the surface reaction RuH₂(PF₃)₂_ads → RuH₂(PF₃)_ads + PF₃_ads at the Al/Ru-terminated (110) surface of RuAl was studied in r2SCAN+rVV10//rev-vdW-DF2 (remark: this method puts whole depositions too far uphill; a bond is so stretched that an adsorbate may be little more than its pieces; a ligand is bound by another atom than usual; the slab's lower magnetic state isn't used), where its reaction energy with each species adsorbed separately equals -0.54 eV.

Within RPBE//rev-vdW-DF2, BH₃* + I* → BH₂* + HI* on Mo(110) predosed to 6.2 I per nm² (simulation cell of 1.12 nm² in the surface plane) (remark: not checked against measurements) is found to have a reaction energy with each species adsorbed separately of 1.69 eV.

Within r2SCAN on r2SCAN+rVV10 geometries, the reaction Si-C + H2S → Si-SH + H-C of one molecule with one Si-C bond in amorphous SiOCN network in which 11% of the atoms are hydrogen (simulation cell Si₄₀O₄₀N₁₈C₁₀H₁₄) (one typical scissile bond of 1.88 Å, first coordination shell of the attacked Si: 2 O, 1 N, 1 C, of the leaving C: 2 H, 2 Si at 106°, 106° and 129° from the bond) (remark: the same calculation in r2SCAN+rVV10 missed its lab check on reaction energies; the glass is a bond-switching model) is found to have an energy of reaction from the separated gas molecule and glass, negative when energetically favored of 1.59 eV.

Within optB88-vdW//rev-vdW-DF2, the surface reaction TiF₄(ads) + Si(ads) → TiF₃(ads) + SiF(ads) on Si/Ti-terminated Ti₅Si₃(0001) (remark: this method puts whole depositions too far uphill; the program warned about an electronic state) is found to have a reaction energy with each species adsorbed separately of 0.09 eV.

SiHCl₃* dissociation to SiHCl₂* + Cl* on the (112) face of Si-terminated tetragonal MoSi₂ carrying 1.8 C₆H₆ per nm² (simulation cell of 1.65 nm² in the surface plane) was studied in rev-vdW-DF2 (remark: not checked against measurements; an adsorbed state may be short-lived), where its reaction energy with each species adsorbed separately equals -1.00 eV.

Within r2SCAN on r2SCAN+rVV10 geometries, the reaction Ta-O + HBr → Ta-Br + H-O of one molecule with one Ta-O bond in amorphous Ta2O5 (at one 2.01 Å bond picked for a low transition state, with the attacked Ta bonded to 5 O, and the leaving O to 3 Ta at angles of 100° and 141° to the bond) (remark: the same calculation in r2SCAN+rVV10 missed its lab check on reaction energies; a learned potential made the glass; the search is unsure in glasses with a metal; the attacked bond doesn't fully break) is found to have an energy of reaction from the separated gas molecule and glass, negative when energetically favored of 0.82 eV.

the surface reaction SiH₃SiHSiH₂_ads → SiH₂SiH_ads + SiH₃_ads at the Co/Si-terminated (110) surface of CoSi₂ was studied in RPBE//rev-vdW-DF2 (remark: not checked against measurements), where its reaction energy with each species adsorbed separately equals -0.83 eV.

The etch step SOCl2(g) → Cl (on 2 Zn) + SOCl (on 1 O and 1 Zn), with the surface's Zn-O formed, and Zn-O parted (SOCl2 breaking its S-Cl bond) on bare wurtzite ZnO(10-10) (1.34 nm² cell) was studied in rev-vdW-DF2//r2SCAN+rVV10 (remark: not checked against measurements; a lower product lies off this path), where its relative energy of the product (separated reactants = 0) equals -2.58 eV.

Within rev-vdW-DF2 on r2SCAN+rVV10 geometries, the reaction Si-O + HF → Si-F + H-O of one molecule with one Si-O bond in amorphous Na2Si2O5 (at one 1.57 Å bond picked for a low transition state, with the attacked Si bonded to 4 O, and the leaving O to 1 Si and 3 Na at angles of 94°, 99° and 127° to the bond) (remark: the same calculation in r2SCAN+rVV10 missed its lab check on reaction energies; a learned potential made the glass; other bonds change too; the search is unsure in glasses with a metal; the attacked bond doesn't fully break) is found to have an energy of reaction from the separated gas molecule and glass, negative when energetically favored of -1.03 eV.

Within r2SCAN+rVV10, the reaction Si(SiH3)4(g) → Si(SiH3)3* + SiH3* (dissociative adsorption; the two halves go to facing atoms of two dimer rows) at whichever two nearby dimer atoms give the lowest path (bare Si and bare Si) on clean Si(001)-2x1 (2.36 nm² slab cell) (remark: not checked against measurements; other bonds change too) is found to have a product energy referenced to the separated reactants of -4.44 eV.

Within r2SCAN+rVV10, the etch step (*As)(*Cl)GaCl2 → the surface without it + GaCl3(g) (GaCl3 leaving; once the site has reacted with 3 Cl2) on adsorbate-free In₀.₅Ga₀.₅As(110) (lateral cell area of 1.46 nm²) (remark: not checked against measurements; the alloy is an ordered stand-in) is found to have an E_rxn to the isolated products of 1.21 eV.

The etch step SF4(g) → 2 F (each on 1 In) + SF2 (on 1 P) (SF4 breaking its S-F bond) on adsorbate-free InP(110) (lateral cell area of 1.47 nm²) was studied in rev-vdW-DF2//r2SCAN+rVV10 (remark: not checked against measurements), where its energy of reaction, separated reactants to product equals -1.58 eV.

Within r2SCAN on r2SCAN+rVV10 geometries, the reaction Si-O + HCl → Si-Cl + H-O of one molecule with one Si-O bond in bond-switching model of amorphous SiO₂ at normal density (typical-bond average, N = 3) (remark: the same calculation in r2SCAN+rVV10 missed its lab check on reaction energies; the glass is a bond-switching model; at some sites the attacked bond doesn't fully break) is found to have an energy of reaction from the separated gas molecule and glass, negative when energetically favored of 1.44 eV.

Within r2SCAN on r2SCAN+rVV10 geometries, the reaction La-O + HBr → La-Br + H-O of one molecule with one La-O bond in non-crystalline La₂O₃ (at one representative 2.46 Å La–O bond, attacked La coordinated by 7 O, leaving O by 4 La at 104°, 106° and 135° to that bond) (remark: the same calculation in r2SCAN+rVV10 missed its lab check on reaction energies; a learned potential made the glass; other bonds change too; the search is unsure in glasses with a metal; the molecule falls apart with no barrier; the attacked bond doesn't fully break; includes a lasting rearrangement of the glass) is found to have an energy of reaction from the separated gas molecule and glass, negative when energetically favored of -0.83 eV.

Within r2SCAN on r2SCAN+rVV10 geometries, the reaction P-O + H2S → P-SH + H-O of one molecule with one P-O bond in phosphosilicate glass (PSG) with P:Si = 1:8 (Si₃₂P₄O₇₄ model) (typical-bond average, N = 3) (remark: the same calculation in r2SCAN+rVV10 missed its lab check on reaction energies; the glass is a bond-switching model) is found to have an energy of reaction from the separated gas molecule and glass, negative when energetically favored of 1.27 eV.

Within r2SCAN+rVV10, the reaction Si-O + HBr → Si-Br + H-O of one molecule with one Si-O bond in SiO₂ glass with six Si atoms per OH group (represented by Si₃₆O₇₅H₆) (single typical site: bond length 1.61 Å, Si under attack with 4 O neighbors, departing O with 2 Si neighbors and a bond angle of 156°) (remark: this method missed its lab check on reaction energies; the glass is a bond-switching model) is found to have an energy of reaction from the separated gas molecule and glass, negative when energetically favored of 1.03 eV.

The reaction Si-CH3 + H2S → Si-SH + CH4 of one molecule with one Si-CH3 bond in hydrogenated amorphous SiC with 42 atomic percent hydrogen (simulated as Si₄₀C₄₄H₆₀) (one 1.87 Å bond selected for a low-lying TS, attacked Si [1 H, 3 C], leaving C [3 H, 1 Si], angles 107°, 112°, 114° to the bond) was studied in PBE0-D3(BJ) on r2SCAN+rVV10 geometries (remark: the same calculation in r2SCAN+rVV10 missed its lab check on reaction energies; the glass is a bond-switching model), where its E_products − E_reactants (free molecule and empty glass as reactants, byproduct removed to the gas phase) equals -0.85 eV.

Pt(111): cyclo[C(O)CH₂CH₂CHCHCH₂CH₂CH]* → cyclo[C(O)CH₂CH₂CCHCH₂CH₂CH]* + H* was studied in RPBE//rev-vdW-DF2 (remark: not checked against measurements), where its reaction energy with each species adsorbed separately equals 0.16 eV.

Within HSE06-D3(BJ)//r2SCAN+rVV10, the reaction N-H* + N-Si(NH2)3* → (N)2Si(NH2)2* + NH3 (condensation; following N-H* + SiCl4 → N-SiCl3* + HCl and then N-SiCl3* + NH3 → N-SiCl2(NH2)* + HCl and then N-SiCl2(NH2)* + NH3 → N-SiCl(NH2)2* + HCl and then N-SiCl(NH2)2* + NH3 → N-Si(NH2)3* + HCl; the grafted Si is bonded to one NH of the surface) on NH₂/NH-terminated β-Si₃N₄(0001) (6.0 and 6.0 nm⁻², respectively) (periodic cell with a 1.50 nm² cross section) (remark: not checked against measurements; the by-product is still bonded) is found to have a ΔE to the adsorbed products (before desorption) of 1.67 eV.

The reaction SiHCl2* → SiCl2* + H* (decomposition of an adsorbed fragment; the group's H moves to a surface Ge atom that is two bonds from its site) at the two atoms of one dimer (Ge-SiHCl2 and Ge-H) on otherwise clean Si(001)-(2×1) with a Ge top layer (2.36 nm² slab cell) was studied in r2SCAN+rVV10 (remark: not checked against measurements; a bare dimer is flat rather than buckled in some state; the reference surface relaxed to a lower form), where its reaction energy equals 0.78 eV and its ΔE_r to the product at the lowest-energy site found equals -0.30 eV.

the reaction Al(CH3CH(CH2)CH3)(iPr-amd)* → Al(iPr-amd)* + CH3CH(CH2)CH3* on Al-terminated NiAl(100) (iPr-amd: N,N'-diisopropylacetamidinate) was studied in r2SCAN+rVV10//rev-vdW-DF2 (remark: this method puts whole depositions too far uphill), where its reaction energy with each species adsorbed separately equals -0.07 eV.

Within optB88-vdW//rev-vdW-DF2, surface decomposition of NH₂* to NH* + H* on the Si termination of Mo₅Si₃(110) (remark: not checked against measurements) is found to have a reaction energy with each species adsorbed separately of -0.18 eV.

dissociation of adsorbed SiHCl₃ into SiHCl₂* and Cl* on Si-terminated Mo₃Si(110) bearing 3.7 N(CH₃)₂ per nm² (simulation cell of 1.35 nm² in the surface plane) was studied in RPBE//rev-vdW-DF2 (remark: not checked against measurements; the layer rearranges into a higher form than its reference, and a lower one may exist; the search may have missed a lower arrangement of the layer), where its reaction energy with each species adsorbed separately equals 0.47 eV.

Within RPBE//rev-vdW-DF2, the reaction TiCp2* + H* → Ti(Cp)* + CpH* on Si-terminated TiSi(210) (axes b < c < a) (remark: this method puts whole depositions too far uphill; the surface itself rearranges) is found to have a reaction energy with each species adsorbed separately of 0.27 eV.

Within RPBE//rev-vdW-DF2, CHCO* → CH* + CO* on Ir(100) (remark: not checked against measurements) is found to have a reaction energy with each species adsorbed separately of -1.40 eV.

the reaction Hf(MeCp)2* → Hf(cyclo[C(CH2)CHCHCHCH])(MeCp)* + H* on Hf/N-terminated HfN(100) was studied in r2SCAN+rVV10//rev-vdW-DF2 (remark: this method puts whole depositions too far uphill; an adsorbate's ring lies on the surface, and has nearly left its metal), where its reaction energy with each species adsorbed separately equals -1.26 eV.

the AlHI₂* → AlHI* + I* step on a θ-CuAl₂(101) slab with mixed Al/Cu termination was studied in optB88-vdW//rev-vdW-DF2 (remark: this method puts whole depositions too far uphill), where its reaction energy with each species adsorbed separately equals -0.09 eV.

Within RPBE//rev-vdW-DF2, the reaction SiH2Cl2* → SiH2Cl* + Cl* on Ru/Si-terminated CsCl-type RuSi(110) precovered with 16.5 Ru per nm² (0.97 nm² cell) (remark: not checked against measurements; the program warned about an electronic state; an adsorbed state may be short-lived; it may split as it lands; the surface itself rearranges) is found to have a reaction energy with each species adsorbed separately of -2.13 eV.

Within r2SCAN+rVV10, the ligand transfer F* + PCl3 → Cl* + PFCl2, which hands Cl to a top Hf atom (originally bonded to 5 F and 3 O) on fluorinated m-HfO₂(-111) with 18.3 F/nm² (lateral cell area of 1.31 nm²) (remark: not checked against measurements; other bonds change too; the product has a lower form; the starting site has a lower form; the surface is metastable, as it has a lower form) is found to have a reaction energy at infinite separation of both reactants and products of 0.98 eV and a desorption energy of the gaseous reaction product of 0.85 eV.

The ligand transfer F* + SnCl4 → Cl* + SnFCl3, which hands Cl to a top Zr atom (originally bonded to 5 F and 3 O) on fluorinated monoclinic ZrO2(-111), with 18.0 F per nm² (1.33 nm² cell) was studied in HSE06-D3(BJ)//r2SCAN+rVV10 (remark: not checked against measurements; the ligand ends on another atom; the starting site has a lower form; the surface is metastable, as it has a lower form), where its reaction energy at infinite separation of both reactants and products equals 0.56 eV and its desorption energy of the gaseous reaction product equals 0.58 eV.

SiH₃N(CH₃)₂_ad → N(CH₃)₂_ad + SiH₃_ad on NiSi(010) (Ni/Si-term., b < a < c) was studied in optB88-vdW//rev-vdW-DF2 (remark: not checked against measurements; a pose with a barely broken bond is lower), where its reaction energy with each species adsorbed separately equals -0.20 eV.

Within r2SCAN+rVV10//rev-vdW-DF2, the reaction Ti(CH3)2Cp2* → Ti(CH2)(CH3)Cp2* + H* on Si/Ti-terminated C54-TiSi2(131) (axes a < b < c) (remark: this method puts whole depositions too far uphill; an adsorbate's ring lies on the surface, and has nearly left its metal) is found to have a reaction energy with each species adsorbed separately of 0.02 eV.